Computed values

Formula, Symmetry, Case, Theory, Remark, Result
diamond cubic Si, Fd-3m, "interstitial F next to interstitial O, charge -1, Cs symmetry", DFT (r2SCAN), -, "O–Si separation averaged over 2 neighbours of the defect's oxygen atom (64-site supercell, single-k-point sampling) 1.645 Å; F–Si bond length at the defect (64-site supercell, single k-point) 1.845 Å; total magnetic moment (spin contribution) 0 μB"
the reaction BH2OC(CH3)(CHC(CH3)(O))* → acac* + BH2* on Ru(0001), -, acac: acetylacetonate, rev-vdW-DF2, not checked against measurements, ΔEr (each adsorbed species calculated separately) 0.41 eV